First-principles data

We ran r2SCAN+rVV10 on GaV5F24 (P-1, No. 2) and found that its V/N is 12 Å3/atom.
We ran hybrid DFT (HSE06) on Ba3Ti2Nb2O12 (R3m, No. 160) and found that its calculated energy gap is 4.0 eV.
We ran DFT (r2SCAN) on BeB6C (C2/m, No. 12) and found that its total magnetic moment per atom is 0.0 μ_B/atom.
We ran r2SCAN+D4 on the (0001) surface of ScBr2 (P-3m1) and found that its specific surface energy is 0.1 J/m².
When CrB6O12 (R-3) is calculated with r2SCAN+rVV10, the rigidity modulus is 29 GPa and the Young modulus is 66 GPa.
When Cu4As7TeO24 (C2, No. 5) is calculated with DFT (r2SCAN) (remark: the magnetic order is undecided), the largest site-resolved magnetic moment is 0.64 μ_B, the J_s is 0.09 T, the magnitude of the spin polarisation P at the Fermi energy is 100 % and the ferromagnetic stabilization energy relative to the lowest competing magnetic order is 2 meV per magnetic atom.
We ran DFT (r2SCAN) on U4Zr5C9 (P-3m1) and found that its rigidity modulus is 123 GPa and its Young modulus is 299 GPa.
When Rh5AgIn6(001) (Pmmm, No. 47) is calculated with the study of adsorption in HSE06 (starting from r2SCAN+rVV10's structures), the hydrogen adsorption energy calculated with the HSE06 hybrid functional is -0.49 eV.
When BaLa2ZnSe5 (I4/mcm, No. 140) is calculated with hybrid DFT (HSE06), the calculated energy gap is 1.6 eV.
When Al2SnSe4 (Cccm, No. 66) is calculated with r2SCAN+rVV10, the V/N is 25 Å3/atom.
When the (001) surface of Hf2AlSi3 (Amm2) (sites: 1) is calculated with RPA, on RPBE's structures, the RPA adsorption energy of H is 0.12 eV, the RPA adsorption energy of N is -0.55 eV and the ΔΔE_ads(H − N) at the RPA level is 0.67 eV.
When MgHfPtZn(310) (F-43m, No. 216) is calculated with DFT (r2SCAN), the specific surface energy is 1.5 J/m².
We ran r2SCAN+rVV10 on Si16S31 (P1, No. 1) and found that its rigidity modulus is 22 GPa and its Young modulus is 53 GPa.
We ran DFT (r2SCAN) on SrBeSi (P63/mmc) and found that its heat of formation is -0.3 eV/atom.
We ran DFT (r2SCAN) on Cu3Ga4PS6 (R3, No. 146) and found that its heat of formation is -0.7 eV/atom.
When Bi7As9O24 (P1, No. 1) is calculated with hybrid DFT (HSE06), the calculated energy gap including spin-orbit interaction is 3.45 eV.
When Ga3AlO6 (P2_1/m, No. 11) is calculated with hybrid DFT (HSE06), the heat of formation is -2.3 eV/atom.
We ran r2SCAN+rVV10 on AlB2-type MgB2 (P6/mmm, No. 191) (face: (0 0 1)) and found that its average surface energy of the equilibrium crystal shape is 2.17 J/m², its dominant facet family's share of the equilibrium crystal shape (ECS) area is 41 %, its ECS flatness is 1.13, its equilibrium crystal shape (ECS) elongation is 1, its Wulff shape sphericity Ψ is 0.96 and its nanoparticle formation energy (size 5 nm) is -0.026 eV/atom.
When the (105) surface of Ni2Mn2Th5N9 (I4/mmm) is calculated with r2SCAN+rVV10, the work function Φ is 3.3 eV.
When YPt5Si (P4/mmm, No. 123) is calculated with DFT (r2SCAN), the V/N is 16 Å3/atom.
We ran DFT (r2SCAN) on YTaN2 (P6_3/mmc, No. 194) and found that its volumetric mass density is 10.26 g/cc, its cohesive energy E_c is 7.05 eV/atom and its DOS at E_F is 0.023 per eV per atom.
We ran DFT (r2SCAN) on L12 VRh3 and found that its mean formation energy of a set of vacancies is 2.52 eV.
When TbPtSn (P-62m) is calculated with DFT-PBEsol, the rigidity modulus is 59 GPa and the Young modulus is 154 GPa.
We ran DFT (r2SCAN) on NaPt8 (C2/m) and found that its total magnetic moment per atom is 0.0 μ_B/atom.